Simulation summary

[r2SCAN meta-GGA] Hf3N2 in R-3c, (10-11) face, 9.1 Å film: work function = 3.00 eV
[HISS] Al9Ag2Ca3 in C2/m: density of states within about 0.4 eV of the Fermi level = 0.187 states/eV per atom
[DFT (PBEsol)] Cr2YbSi2 in I4/mmm: spin polarisation near the Fermi level = 7.53 %, largest spin moment on one atom = 0.180 μB
[DFT (PBEsol)] RuV2Ti in F-43m, (110) face, 4.2 Å film: work function = 4.46 eV
[r2SCAN meta-GGA] WSi, thin film exposing the (101) face, about 11 Å thick, with Al for the outermost Si: density of states within about 0.2 eV of the Fermi level = 0.446 states/eV per atom
[DFT (PBEsol)] Al3Ni2Mn in P4/mmm (remark: without LO-TO splitting): highest zone-center phonon = 359 cm-1
[DFT (PBEsol)] FeMoTi2 in P4/mmm: density of states within about 0.2 eV of the Fermi level = 0.775 states/eV per atom, mean Fermi velocity = 4.544 10⁵ m/s, shear modulus (Hill average) = 67.86 GPa, Young's modulus (Hill average) = 182.5 GPa, elastic constant C11 = 305.2 GPa, elastic constant C12 = 154.5 GPa
[OFR2] La2AsSe in P4/mmm: density of states within about 0.2 eV of the Fermi level = 0.406 states/eV per atom, mean Fermi velocity = 6.265 10⁵ m/s
[PET-OMAD-S (machine-learned potential)] Al3GaN3As in P3m1, neutral vacant N site (VN) (next to 1 Al and 3 Ga), 32-atom cell, from the pure elements: formation energy = 3.63 eV
[r2SCAN+D3(BJ)] Ir3Na3Cs6O2Cl16 in P-1, far pair (remark: doubtful): theoretical widest gap near the Fermi level = 0.705 eV
[r2SCAN meta-GGA] LaYO2Te in I4mm, (100) surface, 4.0 Å film: electron affinity = 1.61 eV
[DFT (PBEsol)] dinickel germanide in P63/mmc, substitutional Mn impurity at the Ni site (MnNi) (11-fold site), 1 in 24: density of states within about 0.4 eV of the Fermi level = 0.597 states/eV per atom, spin polarisation near the Fermi level = -0.64 %, net spin moment of the cell = 1.21 μB, largest spin moment on one atom = 1.474 μB
[r2SCAN meta-GGA] Zr6C2N in P-31m, substitutional Ti impurity at the Zr site (TiZr), 1 in 18 (remark: doubtful: the cells may differ in a second way, such as a distortion that only some of them made, so their differences needn't come from the stated change): density of states within about 0.4 eV of the Fermi level = 0.717 states/eV per atom
[PET-OMAD-S+D3(BJ) (machine-learned potential)] GaInAl4Se6 in Cm: bulk modulus = 37 GPa
[BLYP] Sc3InO2 in Pmmn: density of states within about 0.4 eV of the Fermi level = 0.401 states/eV per atom
[HSE06 hybrid DFT] Al4Ni2MoTi in Pmm2: density of states within about 0.4 eV of the Fermi level = 0.433 states/eV per atom